Calculated properties

Formula & Symmetry & Method & Result \\
\hline
Li$_3$TcH$_6$ & Pnnm & r2SCAN meta-GGA & solar absorptance at zero transmittance 69 %; T$_{lum}$ (film thickness 10 nm) 76 %; width of the hyperbolic region 0.75 eV; ⟨ε$_2$^inter⟩ (800–2500 nm) 8.8 \\
Sc7Pd2Se2 & Imm2 & r2SCAN meta-GGA & average net Bader charge per Sc atom 1.31 e; average net Bader charge per Pd atom -2.90 e; average net Bader charge per Se atom -1.69 e \\
FrNpF$_6$ & P$\bar{1}$ & r2SCAN+U & EFG V$_{zz}$ (Fr) 16.0 ×10²¹ V/m²; EFG asymmetry (Fr) 0.08 \\
Li$_6$CrO$_5$Br & I$\bar{4}$m2 & r2SCAN+U & EFG V$_{zz}$ (Cr) 10.0 ×10²¹ V/m²; EFG asymmetry (Cr) 0.00; abs(C$_Q$) for Cr 36.3 MHz; highest nuclear quadrupole resonance frequency of chromium 18.2 MHz; EFG V$_{zz}$ (Br) 0.40 ×10²¹ V/m²; EFG asymmetry (Br) 0.00 \\
C$_5$H$_9$N$_2$O$_8$Tm & C222$_1$ & r2SCAN+rVV10 & average net Bader charge per N atom -1.35 e; average net Bader charge per H atom 0.28 e; average net Bader charge per Tm atom 2.34 e; average net Bader charge per C atom 1.64 e; average net Bader charge per O atom -1.29 e \\
C$_6$H$_{14}$Ge$_3$N$_2$O$_6$ & P2$_1$2$_1$2 & r2SCAN+rVV10 shifted to the HSE06 gap & refractive index n$_a$ at 589 nm 1.64; index of refraction along b at a wavelength of 589 nm 1.65; RI at 589 nm (along c) 1.66 \\
Ba$_4$FeRe$_2$O$_{12}$ & C2/m & r2SCAN+U & distance to the convex hull 0.0 meV per atom; theoretical density 7.36 g/cc; formation enthalpy with spin-orbit coupling -2.591 eV per atom \\
LaHf$_2$Co$_9$ & R$\bar{3}$m & r2SCAN meta-GGA & mean La Bader volume 18.7 Å^3; mean Hf Bader volume 13.9 Å^3; mean Co Bader volume 13.5 Å^3 \\
Y$_3$Ga$_2$ & P4/mbm & r2SCAN meta-GGA & 11 component of the elastic stiffness tensor in Voigt notation 109 GPa; 12 component of the elastic stiffness tensor in Voigt notation 35.0 GPa; 13 component of the elastic stiffness tensor in Voigt notation 51.1 GPa; 33 component of the elastic stiffness tensor in Voigt notation 93.6 GPa; 44 component of the elastic stiffness tensor in Voigt notation 53.3 GPa; 66 component of the elastic stiffness tensor in Voigt notation 47.6 GPa \\
K$_2$GaCl$_4$F & P4/mmm & r2SCAN+rVV10 shifted to the HSE06 gap & refractive index extrapolated to infinite wavelength 1.63; electronic part of the relative permittivity (ε$_{el}$) 2.65; real refractive index (589 nm) 1.65; Δn(λ → ∞) 0.074; Δn(589 nm) 0.081; Abbe no. 49 \\
Li$_4$NiSeO$_6$ & C2 & r2SCAN+U & E$_{form}$ -1.72 eV per atom \\
PtH$_{14}$C$_{10}$O$_4$ & P$\bar{1}$ & r2SCAN with spin–orbit coupling & r2SCAN band gap with spin-orbit coupling 2.46 eV \\
Ra2YIrO6 & Fm-3m & HSE06 hybrid DFT & computed band gap 0.93 eV \\
EuCoOSe & P6$_3$mc & r2SCAN meta-GGA & lightness (L*) 45; colour parameter a* -1; b* value -6; chroma in the CIE L*a*b* colour space 6 \\
RhIr2Cu & C2/m & r2SCAN meta-GGA & 46 component of the elastic stiffness tensor in Voigt notation 33.4 GPa \\
Mg2TiSnO6 & R3 & r2SCAN meta-GGA & effective mass of conduction electrons within the a–b plane 1.9 m₀; electron effective mass along the c axis 1.9 m₀ \\